MgSiO3 (C2/m); a fit to the RPA's screening (on r2SCAN's bands); inverse screening radius 1.48 Å⁻¹